DFT results

Q: What does GW (G0W0 from PBEsol) give for SrMg2As2 in P-3m1 (+4.5% uniaxial strain along [0001])?
A: The computed electronic band gap is 1.98 eV.

Q: What does PBEsol give for AgAl3 in Cmcm, no. 63?
A: The N(E) within ~0.2 eV of EF is 0.357 states/eV per atom.

Q: What does LDA give for Te (tellurium) in Pm-3m, no. 221 (at 3 GPa)?
A: The N(E) within ~0.2 eV of EF is 0.521 states/eV per atom, the mean Fermi speed is 16.54 10⁵ m/s, the free-carrier plasma energy averaged over all directions is 11.30 eV and the direction-averaged ρλ is 6.400 10⁻¹⁶ Ω m².

Q: What does vdW-DF3-opt1 give for BrCsF3OTa in P1, no. 1?
A: The volume per atom is 21.7 Å³ per atom.